compound; space group; system; experiment; method; remark; result
NaMgBi; P4/nmm; -; -; PET-OMAD-S (machine-learned potential); -; lowest optical phonon at the zone centre (negative if imaginary) 57.26 cm⁻¹
trigonal PdTe₂; P3̄m1; +1.12% shear strain between [1-100] and [0001]; -; PBEsol; -; lowest optical phonon at the zone centre (negative if imaginary) 75.04 cm⁻¹
tetragonal IrCuAl₂; P4/mmm; -1% biaxial strain in the (100) plane; -; PBE; -; lowest optical phonon at the zone centre (negative if imaginary) 116.9 cm⁻¹
orthorhombic TaWNb; Amm2; -; -; MACE-MPA-0 (machine-learned potential); -; lowest optical phonon at the zone centre (negative if imaginary) 108.0 cm⁻¹
rhombohedral ZrSiC₂; R3m; +1.6% uniaxial strain along [0001], other dimensions held; -; PBEsol; -; lowest optical phonon at the zone centre (negative if imaginary) 130.4 cm⁻¹
RuMg; P4/mmm; -; -; WC; -; lowest optical phonon at the zone centre (negative if imaginary) 203.4 cm⁻¹
hexagonal TiMo₃N₄; P6̄m2; -; -; MACE-MPA-0 (machine-learned potential); -; lowest optical phonon at the zone centre (negative if imaginary) 93.58 cm⁻¹
tetragonal Zn₂SSe; P4̄m2; -; -; SevenNet-l3i5 (machine-learned potential); -; lowest optical phonon at the zone centre (negative if imaginary) 78.31 cm⁻¹
cubic RuSi₂; Fm3̄m; -; -; LDA; -; lowest optical phonon at the zone centre (negative if imaginary) 268.9 cm⁻¹
hexagonal Li₃As; P6/mmm; -; Li3As (P63/mmc): refractive index = 2.28 (at 589 nm); PBE; doubtful; "lowest optical phonon at the zone centre (negative if imaginary) 79.59 cm⁻¹; mean electronic relative permittivity 5.478; long-wavelength refractive index (mean over directions) 2.341"
ReTe₂; -; isolated sheet, on the lattice of WTe2; -; PBE; -; lowest optical phonon at the zone centre (negative if imaginary) 117.0 cm⁻¹
InTe; Fm-3m; -3% uniaxial strain along [001]; -; PBEsol; -; lowest optical phonon at the zone centre (negative if imaginary) 77.51 cm⁻¹
NiSi2; Fm-3m; -1% uniaxial strain along [111]; -; PET-OMAD-S (machine-learned potential); -; lowest optical phonon at the zone centre (negative if imaginary) 309.3 cm⁻¹
orthorhombic InGaAlSb₃; Imm2; +2% biaxial strain in the (100) plane; -; PET-OMat-S (machine-learned potential); -; lowest optical phonon at the zone centre (negative if imaginary) 44.07 cm⁻¹
tetragonal CoNiCu₂; P4mm; -; -; PBEsol; -; lowest optical phonon at the zone centre (negative if imaginary) 140.5 cm⁻¹
orthorhombic FePtNi₆; Pmm2; -; -; MACE-MPA-0 (machine-learned potential); -; lowest optical phonon at the zone centre (negative if imaginary) 110.2 cm⁻¹
rhombohedral Al₃NO₃; R3̄m; +1% uniaxial strain along [0001]; -; PBEsol; -; "lowest optical phonon at the zone centre (negative if imaginary) 218.5 cm⁻¹; mean electronic relative permittivity 3.655"
Ba2SbI; P4/mmm; +0.8% biaxial strain in the (001) plane; -; PBE; -; lowest optical phonon at the zone centre (negative if imaginary) 34.70 cm⁻¹
tetragonal La₂RuAl₈; P4/mmm; -; -; MACE-MPA-0 (machine-learned potential); -; lowest optical phonon at the zone centre (negative if imaginary) 92.44 cm⁻¹
hexagonal ScAlN₂; P6̄m2; -; -; PBEsol; doubtful; lowest optical phonon at the zone centre (negative if imaginary) -85.35 cm⁻¹
HfGeTi2O8; P2; -; -; PBEsol; -; "lowest optical phonon at the zone centre (negative if imaginary) 108.4 cm⁻¹; mean electronic relative permittivity 5.303; long-wavelength refractive index (mean over directions) 2.303"
hexagonal PbCdSSe; P6₃mc; -1.5% uniaxial strain along [0001]; -; PBE; -; lowest optical phonon at the zone centre (negative if imaginary) 11.84 cm⁻¹
monoclinic GeSi₃; P2/m; -0.8% biaxial strain in the (100) plane; -; PBEsol; -; lowest optical phonon at the zone centre (negative if imaginary) 75.92 cm⁻¹
rutile NiF₂; P4₂/mnm; +1% biaxial strain in the (001) plane; -; CHGNet 0.3.0 (machine-learned potential); -; lowest optical phonon at the zone centre (negative if imaginary) 61.37 cm⁻¹